Computed values

Compound & System & Theory & Remark & Complexation free energy at 25 °C (reactant complex minus separated reactants) [kJ/mol] & ΔG‡ relative to separated reactants at 25 °C (TS1: Si–O forming, Si–Si breaking, H transfer) [kJ/mol] & Gibbs energy with respect to the infinitely separated reactants of the intermediate with the bond cleaved and a new group attached to the centre at 25 °C [kJ/mol] & Gibbs free energy of the second transition state (H transfer) relative to the separated reactants at 25 °C [kJ/mol] & ΔG(separated reactants → product complex) at 25 °C [kJ/mol] \\
\hline
the aqueous cleavage of the Si-Si bond of Si(OH)-Si at a corner of a ten-atom cage cut from silicon and capped with H, as on a (111) face (a cluster model of silicon) by OH⁻ & 3 further explicit waters, etchant at 1 mol/L, direct path with no adduct & PBE0-D3(BJ)/SMD//B3LYP-D4 & this method missed its lab check & -20.9 & 67.3 & 12.2 & 17.6 & -58.9 \\